Computed values

| Compound | Symmetry | System | Theory | Remark | Result |
|---|---|---|---|---|---|
| molybdenum | No. 229 | substitutional Cl-Cl pair on Mo sites, 108-site supercell, 3.01 Å apart on lattice sites 3.15 Å apart, no shared host neighbours | r2SCAN meta-GGA | this method missed its lab check on indium's pairs in Cu and Ag | pair binding energy (positive when binding is favorable) 0.918 eV |
| the gas-phase protolysis W(CH3)5Cl + HCl → W(CH3)4Cl2 + CH4 | - | - | r²SCAN-D4//ωB97X-D3(BJ) | the same calculation in ωB97M-V missed its lab check on transition metals' reaction enthalpies | ΔH of reaction at 298 K -141.5 kJ mol⁻¹ |
| Ni₂Al₃ | No. 164 | Ta-for-Al substitution, most favorable crystallographically distinct site | optB86b-vdW on r²SCAN geometries | not checked against measurements | Ta impurity formation energy, referenced to bulk Ta and bulk Al 1.61 eV |
| MgO(111) after surface hydroxylation, with 13.1 OH/nm² in bridging positions | - | F atom (bonded to 3 Mg of the surface; accepting an H bond from O) of reacted CF2 (split into CHFO (with OH from the slab, with no bond to the surface) and F (on Mg)), coverage 1.09 × 10¹⁴ cm⁻² | r²SCAN on r²SCAN+rVV10 geometries | other products may be lower | Bader effective charge of fluorine in the ground state -0.86 e; q_Bader(F) with the core hole (hole charge included) -0.06 e; adsorbate Bader electron gain in the core-hole state (overstates charge transfer) 0.12 |
| reaction of SiH(CH₃)₃ with CH₃SH to form SiH(CH₃)₂(SCH₃) and CH₄ in the gas phase | - | - | ωB97M-V//ωB97X-D3(BJ) | this method missed its lab check on activation energies | Δ‡H at 298 K (singlet PES, referenced to separated reactants) 216.8 kJ mol⁻¹ |
| H(ads) on Mo₃Si(110) (Si termination, I precoverage 5.9 nm⁻²) | - | in-plane cell area 1.35 nm² | rev-vdW-DF2 | - | smallest bond length between H of the adsorbate and Mo of the surface 1.91 Å |
| bare (001) surface of monoclinic HfO₂ | - | O atom (bonded to C and Al, and to Hf of the surface) of intact adsorbed AlMe2(OiPr), coverage 0.95 × 10¹⁴ cm⁻² | r²SCAN+rVV10 | the surface is metastable, as it has a lower form; at best metastable, as a reacted form is lower; a bond of the surface opens | oxygen–carbon bond length 1.49 Å; oxygen–aluminum bond length 1.90 Å; oxygen–hafnium bond distance to the surface 2.08 Å; perpendicular height above the outermost heavy atom of the adsorbate-free substrate 1.0 Å |
| the reaction WO2Cl2* + Si(CH3)3* → WO2Cl* + SiCl(CH3)3* on W(110) | - | - | harmonic transition-state theory on rev-vdW-DF2 | this method missed its lab check on barriers; an earlier saddle may be higher | log10 of the backward rate constant in site⁻¹ s⁻¹ at 300 °C and unit coverages 4.8 |
| cubic Y2O3 | Ia-3 | Ge on Y's site next to Zr on Y's site, in its lowest form at each charge | r2SCAN meta-GGA | not checked against measurements | lowest eigenvalue of the elastic dipole tensor in charge state 0 (positive for lattice expansion) -7.4 eV; middle principal value of the elastic dipole tensor Pij at q = 0 (positive = expands the crystal) -1.2 eV; largest eigenvalue of the defect force-dipole tensor at charge 0 (positive when the defect expands the lattice) -0.2 eV |
| (101) face of alpha-cristobalite SiO₂ carrying 4.9 hydroxyls per square nanometre as single silanols | - | N atom (in C4H12NO3Si; bonded to 2 C and Si) of the adsorbed product of the step O-SiH2(NEt2)* + O3 → O-SiH2(NEtCHMe-OOOH)* (earlier: SiH2(NEt2)2 binds at O-H and loses NEt2 as HNEt2), coverage 0.61 × 10¹⁴ cm⁻² | r²SCAN on r²SCAN+rVV10 geometries | the product may have lower forms | Bader effective charge of nitrogen in the ground state -1.55 e; q_Bader(N) with the core hole (hole charge included) -1.33 e; adsorbate Bader electron gain in the core-hole state (overstates charge transfer) 0.09 |
| beta-silicon nitride | No. 176 | vacant N site next to a B-for-Si substitution, 3-fold Si-coordinated N site, mean distance 1.73 Å, total magnetic moment 1 μB for q = +1 and 0 μB for q = 0 | r2SCAN meta-GGA | one charge is never the lowest (negative U); from an extrapolated curve; such values missed their lab check | reorganisation energy λ for q = +1, starting at the q = 0 equilibrium geometry 1.29 eV; Huang–Rhys factor on the q = +1 potential energy surface, starting from the q = 0 structure 34 |
| CH₃OH* → CH₂OH* + H* on Rh(111) precovered with 3.0 PF₃/nm² | - | in-plane cell area 1.01 nm² | rev-vdW-DF2 | - | dTS(C-H), breaking bond 1.49 Å; magnitude of the imaginary frequency at the transition state in the rigid-slab approximation 911 1/cm; net Bader charge of the adsorbate at the transition state 0.07 e; ZPE correction to the forward barrier -0.16 eV |